Computed values

Formula  Space group  Case  Theory  Remark  Result
CO adsorbed on silicon-terminated NiSi2(111) after deposition of 10.4 at./nm² of silicon  -  1.15 nm² cell  RPBE//rev-vdW-DF2  the same calculation in rev-vdW-DF2 missed its lab check on clean surfaces; it binds differently on the clean surface  change in adsorption energy from the clean surface (positive if weaker) 0.16 eV
amorphous Ga-Zn-O with Ga:Zn = 2:1  -  Zn atom (bonded to 4 O; 3.82 Å from the defect) at an O vacancy holding one H (charge +1; as H on metal; the missing O was bonded to 2 Ga and 2 Zn; nearest metals Zn at 1.9 Å, Ga at 1.9 Å, Zn at 2.4 Å, Ga at 2.4 Å and Zn at 3.4 Å)  LAK on r²SCAN geometries  such values missed their lab check; a learned potential made the glass  quadrupole coupling C_Q of ⁶⁷Zn 26.1 MHz
the reaction Al(CH3)2Cl* → Al(CH3)Cl* + CH3* on Al-terminated RuAl(100) precovered with 1.9 tmm per nm²  -  1.07 nm² cell, tmm: trimethylenemethane  r²SCAN+rVV10//rev-vdW-DF2  the same calculation in rev-vdW-DF2 missed its lab check on clean surfaces' barriers; the barrier may be too high, as the path starts above the reactants' lowest state; no saddle, and the path may rise further  energy of the proposed path's top above the adsorbed reactant 0.99 eV; energy of the proposed path's top relative to the gas-phase reactant -1.02 eV
H_i in the interfacial region of SiO2 on Si(111)  -  0.8 Å into the amorphous SiO2 from interface 2, bonded to 1 O at charge +1, bonded to 1 Si at charge -1  r²SCAN  one site in one model; its rebonding leaves an atom further out short of a bond; the same calculation in HSE06 missed its lab check  effective correlation energy U (charge 0) 0.15 eV
uncovered Ag(111) surface  -  reaction TiCl4 → TiCl3* + Cl* (dissociative adsorption), 1.15 nm² cell  r²SCAN+rVV10  -  zero-point correction to the adsorption energy before reaction -0.01 eV; zero-point correction to the reaction energy (from the separated reactants to the product) -0.01 eV
amorphous In-Ga-O with In:Ga = 1:2  -  Ga atom (bonded to 4 O; 3.56 Å from the defect) at interstitial H (charge +1; as a hydroxyl; nearest metals Ga at 2.6 Å, Ga at 2.6 Å, Ga at 2.7 Å, Ga at 3.1 Å and In at 3.3 Å)  r²SCAN  not checked against measurements; a learned potential made the glass; includes a lasting rearrangement of the glass; without the cell's charged background, about 0.2 eV higher per unit of positive charge; with the core hole its sign may differ  initial-state Ga 1s binding-energy shift (relative to its element's mean in the defect-free film) 0.32 eV; initial-state Ga 1s binding-energy shift (relative to the same atom without the defect) 0.17 eV
amorphous In-Ga-O with In:Ga = 1:1  -  O atom (bonded to 2 In and 1 Ga; 3.66 Å from the defect) at an O vacancy (charge +2; the missing O was bonded to 1 In and 3 Ga; nearest metals Ga at 2.2 Å, Ga at 2.3 Å, Ga at 2.3 Å, In at 2.7 Å and Ga at 3.0 Å)  LAK on r²SCAN geometries  such values missed their lab check; a learned potential made the glass  quadrupole coupling C_Q of ¹⁷O 4.60 MHz
AlV2C  No. 194  (0001) surface, MAX-phase structure, 26.2 Å slab, relaxed in the 1×1 cell, cut between atomic planes 2.15 Å apart, with V outermost on one side and Al on the other  r²SCAN  r2SCAN probably overstates the clean faces' magnetism  work function (on the side cut with V outermost) 4.8 eV; work function (on the side cut with Al outermost) 4.2 eV
the reaction NH3* + Cl* → NH2* + HCl* on Ru(0001) precovered with 5.9 Cl per nm²  -  1.02 nm² cell  rev-vdW-DF2  -  N-H distance in the transition state (breaking bond) 1.69 Å; H-Cl distance in the transition state (forming bond) 1.41 Å; magnitude of the transition state's imaginary frequency (rigid slab) 286 cm-1; net Bader charge on the adsorbate in the transition state -0.32 e; zero-point correction to the forward barrier -0.17 eV
GaF3(01-12) (5-fold-coordinated site)  -  ligand transfer F* + Hhfac → hfac* + HF, which hands hfac to a top Ga atom (originally bonded to 5 F), 2.01 nm² cell  r²SCAN+rVV10  not checked against measurements  adsorption energy before reaction (negative if bound) -1.72 eV; reaction energy (from the separated reactants to the separated products) -1.08 eV; reaction energy (from the separated reactants to the adsorbed products, before desorption) -1.25 eV; desorption energy of the gaseous product 0.17 eV
6-layer stack of BN in Ab Bc Ca Ab Ca Bc stacking  -  sites lettered from the bottom, anions in capitals  r²SCAN+rVV10  not checked against measurements  interlayer binding energy (per interface) 21.70 meV/Å²
reaction AlH2(acac)* → AlH(acac)* + H* on Al-terminated NiAl(100)  -  acac: acetylacetonate  r²SCAN+rVV10//rev-vdW-DF2  this method puts whole depositions too far uphill; a bond is so stretched that an adsorbate may be little more than its pieces  reaction energy (each species adsorbed separately) 0.05 eV
monoclinic ZrO2(-111) bearing 4.5 bridging OH per nm² (hydroxylated)  -  reaction O-Zr(OMe)3* + H2O → O-Zr(OH)(OMe)2* + MeOH (co-reactant's ligand exchange; following O-H* + Zr(OMe)4 → O-Zr(OMe)3* + MeOH; the grafted Zr is bonded to two O of the surface), 1.33 nm² cell  rev-vdW-DF2//r²SCAN+rVV10  not checked against measurements  adsorption energy before reaction (negative if bound) -1.03 eV; reaction energy (from the separated reactants to the separated products) 0.15 eV; reaction energy (from the separated reactants to the separated products, at the best site found) 0.11 eV; reaction energy (from the separated reactants to the adsorbed products, before desorption) -0.47 eV; desorption energy of the gaseous product 0.62 eV
H3PO4 cleavage of the Ti-N bond in Ti(NH2)3-NHTi(NH2)3, a cluster model of N-rich Ti nitride, in aqueous solution  -  3 further explicit waters, etchant at 1 mol/L, a path on which the metal first binds the new group  ωB97M-V/SMD//B3LYP-D4  this method missed its lab check; the change with temperature is unreliable; the metal has fewer neighbors than in many solids, so may react far more easily than its film; the metal may hold too few waters; ωB97M-V's barriers on metals are below measured ones; forms with a further bridge, which can be much lower, were left out  log10 of the Eyring rate per bond in s⁻¹ (80 °C, 1 mol/L of etchant) 4.4; log10 of the Eyring rate per bond in s⁻¹ (160 °C, 1 mol/L of etchant) 6.0
rhombohedral AlF3  -  bromine substituting for fluorine (BrF)  r²SCAN  -  Bader charge of the Br atom (defect charge +3) 1.02 e; Bader charge of the Br atom (defect charge +2) 0.48 e; Bader charge of the Br atom (defect charge +1) -0.07 e; Bader charge of the Br atom (defect charge 0) -0.75 e
pristine cobalt (0001) substrate  -  surface Co atom (bonded to 9 Co, and to O of the adsorbate; level with the adsorbate-free surface's top heavy atom; one of 3 alike) beside reacted SOCl2 (split into S (on Co), O (on Co) and 2 × Cl (on Co)), coverage 1.19 per nm²  PBEsol ΔSCF on r²SCAN+rVV10 geometries  its calibration, in a metal, may not carry over; other products may be lower; about the mean of a spin-split line  core-level Co 2p3/2 binding energy (from the Fermi level, calibrated to one measured line) 778.36 eV